Calculated properties

The reaction Ca-O + H2O → Ca-OH + H-O of one molecule with one Ca-O bond in CaMgSi2O6 glass (at one 2.56 Å bond picked as typical, with the attacked Ca bonded to 7 O, and the leaving O to 1 Si, 1 Mg and 2 Ca at angles of 92°, 93° and 96° to the bond) was studied in PBE0-D3(BJ) on r2SCAN+rVV10 geometries (remark: a learned potential made the glass), where its theoretical gap of the cell at Γ (before the molecule comes) equals 6.59 eV.
The reaction Si-CH3 + HBr → Si-Br + CH4 of one molecule with one Si-CH3 bond in amorphous hydrogenated silicon carbonitride (a-SiCN:H) containing 39 at.% hydrogen (Si36N22C28H54 model) (one bond chosen for a low TS, 1.87 Å long, coordination 1 N + 3 C at the attacked Si and 3 H + 1 Si at the leaving C, angles to the bond at that C 111°, 111°, 112°) was studied in r2SCAN+rVV10 (remark: the glass is a bond-switching model; the highest of 2 saddles; a higher saddle may lie on the way), where its theoretical gap of the cell at Γ (at the transition state) equals 3.77 eV.
The reaction Al-O + CH3OH → Al-OCH3 + H-O of one molecule with one Al-O bond in Al2O3 glass (one bond chosen for a low-lying TS, d(Al–O) = 1.73 Å, ∠Al–O–Al = 127° and 134° from this bond, 4 O on the attacked Al, 3 Al on the leaving O) was studied in PBE0-D3(BJ) on r2SCAN+rVV10 geometries (remark: a learned potential made the glass), where its theoretical gap of the cell at Γ (before the molecule comes) equals 6.29 eV and its theoretical gap of the cell at Γ (with the molecule beside it, before it reacts) equals 6.34 eV.
Within PBE0-D3(BJ) on r2SCAN+rVV10 geometries, the reaction Si-N + H2 → Si-H + H-N of one molecule with one Si-N bond in silicon-rich a-SiN:H ([H] = 13 at.%, cell composition Si52N56H16) (attack on Si bonded to 4 N, cleaving one typical 1.75 Å bond to N that links 3 Si, at 125° and 127° to that bond) (remark: the glass is a bond-switching model; the highest of 2 saddles; a higher saddle may lie on the way) is found to have a theoretical gap of the cell at Γ (at the transition state) of 3.91 eV.
The reaction B-N + H2O → B-OH + H-N of one molecule with one B-N bond in amorphous SiBCN with 8% H (modelled as Si28B24N54C8H10) (at one 1.43 Å bond picked as typical, with the attacked B bonded to 3 N, and the leaving N to 3 B at angles of 111° and 123° to the bond) was studied in PBE0-D3(BJ) on r2SCAN+rVV10 geometries (remark: the glass is a bond-switching model; this glass's gap and easiest reactions may be those of defects; the attacked bond doesn't fully break), where its theoretical gap of the cell at Γ (at the transition state) equals 4.09 eV and its theoretical gap of the cell at Γ (in the product) equals 4.12 eV.
The reaction Si-O + NH3 → Si-NH2 + H-O of one molecule with one Si-O bond in porous OSG (SiCOH) with CH3/Si = 2/3 (Si27C18O45H54 cell) (attack at the Si of one SiO3C1 unit, 1.62 Å bond taken as typical, leaving O shared by 2 Si with a bridging angle of 141°) was studied in PBE0-D3(BJ) on r2SCAN+rVV10 geometries (remark: the glass is a bond-switching model), where its theoretical gap of the cell at Γ (before the molecule comes) equals 7.82 eV, its theoretical gap of the cell at Γ (with the molecule beside it, before it reacts) equals 6.69 eV, its theoretical gap of the cell at Γ (at the transition state) equals 6.99 eV and its theoretical gap of the cell at Γ (in the product) equals 7.13 eV.
The reaction Si-CH3 + HF → Si-F + CH4 of one molecule with one Si-CH3 bond in organosilica glass (SiCOH) with equimolar CH3 and Si (model composition Si22C22O33H66) (one representative site, d(Si–C) = 1.84 Å, attacked Si bound to 3 O + 1 C, leaving C to 3 H + 1 Si, ∠Si–C–X = 109°, 111°, 113°) was studied in PBE0-D3(BJ) on r2SCAN+rVV10 geometries (remark: the glass is a bond-switching model), where its theoretical gap of the cell at Γ (before the molecule comes) equals 7.66 eV, its theoretical gap of the cell at Γ (with the molecule beside it, before it reacts) equals 7.64 eV, its theoretical gap of the cell at Γ (at the transition state) equals 7.66 eV and its theoretical gap of the cell at Γ (in the product) equals 7.68 eV.
Within PBE0-D3(BJ) on r2SCAN+rVV10 geometries, the reaction Si-H + HCl → Si-Cl + H2 of one molecule with one Si-H bond in a-SiC:H with 42 at.% H (modeled as Si40C44H60) (at one 1.49 Å bond picked for a low transition state and for a low product, with the attacked Si bonded to 1 H and 3 C, and the leaving H to 1 Si) (remark: the glass is a bond-switching model) is found to have a theoretical gap of the cell at Γ (before the molecule comes) of 4.57 eV, a theoretical gap of the cell at Γ (with the molecule beside it, before it reacts) of 4.55 eV, a theoretical gap of the cell at Γ (at the transition state) of 4.37 eV and a theoretical gap of the cell at Γ (in the product) of 4.56 eV.
Within r2SCAN+rVV10, the reaction Si-O + HF → Si-F + H-O of one molecule with one Si-O bond in standard-density a-SiO2 network prepared by the bond-switch technique (one bond chosen as representative, 1.62 Å long, coordination 4 O at the attacked Si and 2 Si at the leaving O, angle at that O 157°) (remark: the glass is a bond-switching model) is found to have a theoretical gap of the cell at Γ (before the molecule comes) of 6.28 eV, a theoretical gap of the cell at Γ (with the molecule beside it, before it reacts) of 6.23 eV, a theoretical gap of the cell at Γ (at the transition state) of 6.08 eV and a theoretical gap of the cell at Γ (in the product) of 6.20 eV.
Within PBE0-D3(BJ) on r2SCAN+rVV10 geometries, the reaction Hf-O + H2O → Hf-OH + H-O of one molecule with one Hf-O bond in amorphous HfO2 (at one 1.92 Å bond picked for a low transition state and for a low product, with the attacked Hf bonded to 7 O, and the leaving O to 2 Hf at an angle of 113° to the bond) (remark: a learned potential made the glass) is found to have a theoretical gap of the cell at Γ (before the molecule comes) of 6.44 eV and a theoretical gap of the cell at Γ (with the molecule beside it, before it reacts) of 6.50 eV.
The reaction Si-O + HF → Si-F + H-O of one molecule with one Si-O bond in Hf2Si2O5N2 glass (one site picked for a low-lying TS, d(Si–O) = 1.62 Å, ∠Si–O–Si = 132°, attacked Si bound to 3 O + 1 N, leaving O to 2 Si) was studied in PBE0-D3(BJ) on r2SCAN+rVV10 geometries (remark: a learned potential made the glass), where its theoretical gap of the cell at Γ (before the molecule comes) equals 4.85 eV.
Within r2SCAN+rVV10, the reaction Si-N + HBr → Si-Br + H-N of one molecule with one Si-N bond in amorphous SiN:H network in which H makes up 20% of the atoms (Si44N62H26 cell) (at one 1.79 Å bond picked for a low product and as typical, with the attacked Si bonded to 1 H and 3 N, and the leaving N to 1 H and 2 Si at angles of 109° and 136° to the bond) (remark: the glass is a bond-switching model) is found to have a theoretical gap of the cell at Γ (before the molecule comes) of 4.42 eV.
The reaction Si-O + HCl → Si-Cl + H-O of one molecule with one Si-O bond in Si42C10O64 model of amorphous silicon oxycarbide containing 9 at.% carbon and no hydrogen (attack at the Si of one SiO3C1 unit, 1.67 Å bond taken as typical, leaving O shared by 2 Si with a bridging angle of 131°) was studied in r2SCAN+rVV10 (remark: the glass is a bond-switching model), where its theoretical gap of the cell at Γ (before the molecule comes) equals 5.06 eV, its theoretical gap of the cell at Γ (with the molecule beside it, before it reacts) equals 5.09 eV, its theoretical gap of the cell at Γ (at the transition state) equals 4.55 eV and its theoretical gap of the cell at Γ (in the product) equals 5.08 eV.
The reaction Si-O + HF → Si-F + H-O of one molecule with one Si-O bond in amorphous SiOCN with 11% H (modelled as Si40O40N18C10H14) (at one 1.62 Å bond picked as typical, with the attacked Si bonded to 3 O and 1 N, and the leaving O to 2 Si at an angle of 120° to the bond) was studied in PBE0-D3(BJ) on r2SCAN+rVV10 geometries (remark: the glass is a bond-switching model; the attacked bond doesn't fully break; a higher saddle may lie on the way), where its theoretical gap of the cell at Γ (at the transition state) equals 6.66 eV.
Within PBE0-D3(BJ) on r2SCAN+rVV10 geometries, the reaction Si-O + H2O → Si-OH + H-O of one molecule with one Si-O bond in borophosphosilicate glass with a 3:2:14 molar ratio of boron to phosphorus to silicon (model composition Si28B6P4O75) (one bond chosen as representative, 1.62 Å long, coordination 4 O at the attacked Si and 2 Si at the leaving O, angle at that O 143°) (remark: the glass is a bond-switching model) is found to have a theoretical gap of the cell at Γ (before the molecule comes) of 7.73 eV, a theoretical gap of the cell at Γ (with the molecule beside it, before it reacts) of 7.77 eV, a theoretical gap of the cell at Γ (at the transition state) of 7.69 eV and a theoretical gap of the cell at Γ (in the product) of 7.71 eV.
The reaction Si-Si + H2 → Si-H + H-Si of one molecule with one Si-Si bond in silicon (amorphous, hydrogenated, 10 at.% H, cell formula H12Si108) (for a typical Si–Si bond of 2.44 Å, with 4 Si neighbors on the attacked atom and 4 on the leaving atom, whose other bonds make angles of 99°, 107° and 132° with this bond) was studied in PBE0-D3(BJ) on r2SCAN+rVV10 geometries (remark: a learned potential made the glass), where its theoretical gap of the cell at Γ (before the molecule comes) equals 2.23 eV, its theoretical gap of the cell at Γ (with the molecule beside it, before it reacts) equals 2.22 eV and its theoretical gap of the cell at Γ (in the product) equals 2.20 eV.
The reaction Ti-O + NH3 → Ti-NH2 + H-O of one molecule with one Ti-O bond in amorphous TiO2 (at one 2.02 Å bond picked as typical, with the attacked Ti bonded to 6 O, and the leaving O to 3 Ti at angles of 109° and 129° to the bond) was studied in PBE0-D3(BJ) on r2SCAN+rVV10 geometries (remark: a learned potential made the glass; the attacked bond doesn't fully break), where its theoretical gap of the cell at Γ (at the transition state) equals 4.78 eV and its theoretical gap of the cell at Γ (in the product) equals 4.67 eV.
Within PBE0-D3(BJ) on r2SCAN+rVV10 geometries, the reaction Si-O + HF → Si-F + H-O of one molecule with one Si-O bond in MgSiO3 glass (for cleavage of one 1.62 Å bond chosen for its low final-state energy, with attack on Si bound to 4 O and the leaving O bridging 1 Si and 2 Mg at 91° and 170° to the cleaved bond) (remark: a learned potential made the glass) is found to have a theoretical gap of the cell at Γ (before the molecule comes) of 6.18 eV.
The reaction Si-O + NH3 → Si-NH2 + H-O of one molecule with one Si-O bond in amorphous Al2SiO5 (at one 1.57 Å bond picked for a low transition state, with the attacked Si bonded to 4 O, and the leaving O to 1 Si and 1 Al at an angle of 147° to the bond) was studied in PBE0-D3(BJ) on r2SCAN+rVV10 geometries (remark: a learned potential made the glass; the attacked bond doesn't fully break), where its theoretical gap of the cell at Γ (at the transition state) equals 6.11 eV and its theoretical gap of the cell at Γ (in the product) equals 6.17 eV.
Within PBE0-D3(BJ) on r2SCAN+rVV10 geometries, the reaction Sr-O + H2O → Sr-OH + H-O of one molecule with one Sr-O bond in amorphous SrTiO3 (at one 2.65 Å bond picked as typical, with the attacked Sr bonded to 7 O, and the leaving O to 1 Ti and 3 Sr at angles of 101°, 116° and 125° to the bond) (remark: a learned potential made the glass) is found to have a theoretical gap of the cell at Γ (before the molecule comes) of 5.25 eV, a theoretical gap of the cell at Γ (with the molecule beside it, before it reacts) of 5.21 eV and a theoretical gap of the cell at Γ (in the product) of 5.19 eV.
The reaction Hf-O + HCl → Hf-Cl + H-O of one molecule with one Hf-O bond in HfSiO4 glass (reaction at one typical 2.24 Å bond, where the attacked Hf has 6 O ligands and the departing O binds 1 Si and 2 Hf at 104° and 127° to that bond) was studied in PBE0-D3(BJ) on r2SCAN+rVV10 geometries (remark: a learned potential made the glass; the molecule splits at another bond first; the attacked bond doesn't fully break), where its theoretical gap of the cell at Γ (in the product) equals 6.69 eV.
Within PBE0-D3(BJ) on r2SCAN+rVV10 geometries, the reaction Si-C + H2 → Si-H + H-C of one molecule with one Si-C bond in carbon-bridged OSG (SiCOH) with bridging CH2:O = 1:3 (model Si32C16O48H32) (scissile bond of 1.87 Å chosen to give a low-energy product, attacked Si center bearing 2 O and 2 C, departing C bearing 2 H and 2 Si, angled 107°, 111° and 116° from that bond) (remark: the glass is a bond-switching model) is found to have a theoretical gap of the cell at Γ (before the molecule comes) of 7.13 eV, a theoretical gap of the cell at Γ (with the molecule beside it, before it reacts) of 7.21 eV, a theoretical gap of the cell at Γ (at the transition state) of 6.36 eV and a theoretical gap of the cell at Γ (in the product) of 7.31 eV.
The reaction Hf-O + H2O → Hf-OH + H-O of one molecule with one Hf-O bond in HfAl2O5 glass (attack at Hf in 7-fold O coordination, breaking a typical 2.08 Å bond to O, which has 1 Al and 3 Hf nearest neighbors and bond angles of 100°, 100° and 115° with that bond) was studied in PBE0-D3(BJ) on r2SCAN+rVV10 geometries (remark: a learned potential made the glass), where its theoretical gap of the cell at Γ (before the molecule comes) equals 6.58 eV.
The reaction P=O + NH3 → P(NH2)-OH of one molecule with one P=O bond in Si32P4O74 supercell representing PSG with Si/P = 8 (single site picked for low TS energy, d(P=O) = 1.45 Å, attacked P coordination 4 O, double-bond O coordination 1 P) was studied in PBE0-D3(BJ) on r2SCAN+rVV10 geometries (remark: the glass is a bond-switching model), where its theoretical gap of the cell at Γ (before the molecule comes) equals 7.85 eV, its theoretical gap of the cell at Γ (with the molecule beside it, before it reacts) equals 7.82 eV, its theoretical gap of the cell at Γ (at the transition state) equals 6.96 eV and its theoretical gap of the cell at Γ (in the product) equals 7.02 eV.